Computed values

Crystal; Symmetry; Case; Theory; Remark; ΔBE(As 3d) vs. defect-free bulk [eV]
zinc-blende GaAs; F-43m, no. 216; S–Be complex (S_As–Be_Ga), charge 0, atom: As with 1 Be at 2.30 Å and 3 Ga at 2.44 to 2.46 Å, 2.3 Å from the defect; PBEsol ΔSCF on r²SCAN geometries; "such values missed their lab check; one k-point can split like atoms by about 0.3 eV"; -0.19